Compound & Space group & Method & Result \\
\hline
NaCuZrSe$_{3}$ & Pnma & r2SCAN & effective electron mass in the b direction 0.35 m_e; electron mass parallel to the a-axis 3.7 m_e; electron mass parallel to the c-axis 9.4 m_e \\
ZnPdScO$_{4}$ & C2/c & r2SCAN & electron effective mass at 18° from [101] 0.54 m_e; electron effective mass at 7° from [10$\bar{1}$] 0.70 m_e; effective electron mass in the b direction 0.87 m_e \\
Gd$_{3}$GaO$_{6}$ & Cmc2$_{1}$ & r2SCAN & electron mass parallel to the a-axis 0.56 m_e; electron mass parallel to the c-axis 0.59 m_e; effective electron mass in the b direction 0.60 m_e \\
PbUBr$_{6}$ & C2/c & r2SCAN+rVV10 & effective electron mass m*$_{e}$ (∥ [10$\bar{1}$]) 16 m_e \\
C18H16Br2N4 & P21/c & r2SCAN+rVV10 & electron effective mass at 2° from the a axis 2.6 m_e; effective electron mass in the b direction 4.0 m_e \\
LaWB4 & Pbam & r2SCAN & effective electron mass in the b direction 0.43 m_e; electron mass parallel to the a-axis 0.56 m_e; electron mass parallel to the c-axis 0.64 m_e \\
TbTmH$_{2}$Br$_{4}$ & P$\bar{6}$m2 & r2SCAN+rVV10 & ab-plane effective electron mass 1.8 m_e; electron mass parallel to the c-axis 1.1 m_e \\
BaRuO$_{4}$Cl & P$\bar{1}$ & r2SCAN & electron effective mass at 3° from the a axis 3.7 m_e; electron effective mass at 21° from [01$\bar{1}$] 7.9 m_e; electron effective mass at 22° from [1$\bar{1}$$\bar{1}$] 28 m_e \\
KCaYBr6 & P-31c & r2SCAN+rVV10 & ab-plane effective electron mass 3.8 m_e; electron mass parallel to the c-axis 15 m_e \\
RbNaAgBi & P2$_{1}$/m & r2SCAN+rVV10 & effective electron mass in the b direction 0.13 m_e; electron mass parallel to the a-axis 0.62 m_e; effective electron mass along c* 0.78 m_e \\
RbAgHfTe$_{3}$ & P2$_{1}$/m & r2SCAN+rVV10 & effective electron mass in the b direction 0.26 m_e; electron mass parallel to the a-axis 0.93 m_e; effective electron mass along c* 22 m_e \\
CsNaHgTe2 & I-4m2 & r2SCAN+rVV10 & ab-plane effective electron mass 0.18 m_e; electron mass parallel to the c-axis 0.12 m_e \\